Mo_2 cluster on Si(100)-(2×1) with H on both dimer atoms, one apiece, minimum-energy geometry found, adsorbate–surface reaction allowed
functional: r²SCAN+rVV10
remark: this method missed its lab check; an atom lies within the surface; it reacts with the surface, and a lower structure may well be missing
binding energy per atom against isolated adatoms (positive if bound): 0.47 eV

HfSiO<sub>4</sub>/Si(001), O atom (bonded to 2 Si at 1.63 to 1.66 Å with an angle of 141°; 5.4 Å into the amorphous HfSiO4 from the interface) in a stack
functional: PBEsol ΔSCF on HSE06 geometries
remark: atoms' shifts narrowly missed their lab check; one small model of the interface
core-level O 1s binding-energy shift (relative to the mean line inside the amorphous HfSiO4): -0.07 eV
initial-state part of the O 1s shift (relative to the mean line inside the amorphous HfSiO4): -0.39 eV
final-state (screening) part of the O 1s shift (relative to the mean line inside the amorphous HfSiO4): 0.32 eV